Simulation summary

At the r2SCAN+rVV10 level, intermetallic Sc5MnCu4 (P4/mmm, tetragonal) shows a total magnetic moment per atom of 0.3 Bohr magnetons per atom.
According to HISS, intermetallic FeCo2Ni (P4mm, tetragonal) has an electronic density of states near the Fermi level (within about 0.2 eV) of 0.302 states/eV per atom, a spin polarisation near the Fermi level of -38.94 % and a maximum site-projected spin moment of 3.189 μB.
According to PBEsol, a (101) film of Mg2Y3Sc (about 14 Å thick ({301} on the underlying tetragonal axes)) has an electronic density of states near the Fermi level (within about 0.2 eV) of 1.530 states/eV per atom.
At the r2SCAN level, intermetallic Cr2Co5Ni (I4/mmm, tetragonal) shows an electronic density of states near the Fermi level (within about 0.4 eV) of 1.285 states/eV per atom and a spin polarisation near the Fermi level of 11.83 %.
At the PBEsol+SOC level, Mg_Sn in BaNi2SnSb (barium nickel tin antimonide) (P4/nmm, tetragonal) (25% Mg substitution) shows an electronic density of states near the Fermi level (within about 0.4 eV) of 0.784 states/eV per atom.
At the HISS+SOC level, a Ti2Sr2AsSbOF2(100) slab (I4mm, tetragonal) (thickness t = 6.1 Å) (remark: doubtful: this k-mesh is coarse for a metal) shows a vacuum work function of 3.0 eV.
At the PBEsol level, Ti substituting for Mn (site 2 of 4) in Mn4PAs3 (Pm) (1 in 16) shows an electronic density of states near the Fermi level (within about 0.4 eV) of 0.657 states/eV per atom, a spin polarisation near the Fermi level of -32.40 %, a cell spin magnetic moment of 21.3 μB and a maximum site-projected spin moment of 1.935 μB.
According to HSE06, intermetallic CrRu5Al4 (P4/mmm, tetragonal) has a total magnetic moment per atom of 0.2 Bohr magnetons per atom.
According to r2SCAN, cubic ReO3 has an electronic density of states near the Fermi level (within about 0.4 eV) of 0.234 states/eV per atom.
At the r2SCAN+SOC level, intermetallic Ti3Cu2Ga (P4/mmm, tetragonal) shows an electronic density of states near the Fermi level (within about 0.4 eV) of 0.978 states/eV per atom.
At the r2SCAN level, ZnTe2V2O10 (P-1) shows a calculated largest energy gap near the Fermi level of 2.168 eV and a calculated energy gap between occupied and unoccupied states of 2.168 eV.
According to HSE06, Ti6Ga2C (titanium gallium carbide) (P-62m, hexagonal) has an electronic density of states near the Fermi level (within about 0.4 eV) of 0.473 states/eV per atom.
According to r2SCAN+D4, a neutral In vacancy (site 2 of 5) in In2PAs (Pmm2) (32-atom cell) (remark: doubtful: the moment doesn't fit the electron count, so bands are partly filled on this k-mesh) has a calculated energy gap between occupied and unoccupied states of 0.000 eV.
At the PBEsol level, Sc3ZnGa2 (P-3m1) shows an electronic density of states near the Fermi level (within about 0.4 eV) of 0.579 states/eV per atom.
At the MS1 level, neutral Ga_C in Hf2GaC (hafnium gallium carbide) (R3m, rhombohedral) (relative to the pure elements, supercell of 28 atoms) (remark: doubtful: it includes the strain energy of another functional's geometry) shows a formation energy of 4.1 eV.
According to HSE06, Sr2PbO4-type SnCd2O4 has a calculated Eg (direct) of 2.110 eV.
At the MACE-MPA-0 (machine-learned potential) level, Sc2VFeO6 (scandium vanadium iron oxide) (P21/c, monoclinic) shows a GH of 60.82 GPa, a polycrystalline Young's modulus (Hill) of 161.1 GPa, a maximum phonon frequency at Γ (simulation cell) of 525.9 cm⁻¹, a mixing enthalpy with respect to Pnma ScVO3 and Pnma ScFeO3 of -13.89 meV per atom, a ν_VRH of 0.325 and a polycrystalline P-wave velocity of 7.210 km s⁻¹.
According to HSE06, Fe2Zn13S6Se9 (P1, triclinic) (far configuration) (remark: doubtful: the reference from which the result counts may be unsound) has a defect pairing energy (negative when pairing is favourable) of -0.024 eV.
At the SCAN+rVV10 level, a neutral As vacancy in CrAs2 (Pnn2) (36-atom cell) (remark: doubtful: the moment doesn't fit the electron count, so bands are partly filled on this k-mesh) shows a cell spin magnetic moment of 0.858 μB and a maximum site-projected spin moment of 2.985 μB.
According to r2SCAN, the (0001) surface of Sc2Ni6Si (P-3m1) (10.6 Å film) has a vacuum work function of 4.6 eV.
According to r2SCAN, neutral V_Pt (site 3 of 3) in intermetallic La2Pt4AuSn3 (P-4m2, tetragonal) (simulation box of 30 atoms) has an electronic density of states near the Fermi level (within about 0.4 eV) of 0.577 states/eV per atom.
At the r2SCAN level, the (10-10) surface of Ca2Pd (P-62m) (6.8 Å film) shows a γ_surf of 0.5 J m-2.
According to HISS, a CaSrNCl(11-20) slab (R3m, rhombohedral) (thickness t = 3.7 Å) has an ionization energy of 3.2 eV.
According to N12-SX, an ordered Ga0.2Al0.8P0.8As0.2(100) slab (Imm2, orthorhombic) (thickness t = 3.9 Å) has an ionization energy of 6.3 eV.